First-principles data

## titanium nitride (TiN) [Fm-3m, cubic], under a constant hydrostatic pressure of 8 GPa, in shear on (110) along [1-10], other stresses relaxed, stress and strain counted from the hydrostatic state
r2SCAN meta-GGA results
separation of the titanium–nitrogen neighbours most extended by the load when sheared to 0% strain: 2.098 Å
separation of the titanium–nitrogen neighbours most extended by the load when sheared to 1.4% strain: 2.113 Å
separation of the titanium–nitrogen neighbours most extended by the load when sheared to 3.5% strain: 2.137 Å
separation of the titanium–nitrogen neighbours most extended by the load when sheared to 7% strain: 2.181 Å
separation of the titanium–nitrogen neighbours most extended by the load when sheared to 10.5% strain: 2.229 Å